departure of SiF<sub>2</sub> from F<sub>2</sub>(H<sub>3</sub>SiO)Si-SiF<sub>3</sub> by OrbMol (a learned potential, on PBE0 structures) → reaction energy ΔE 1.020 eV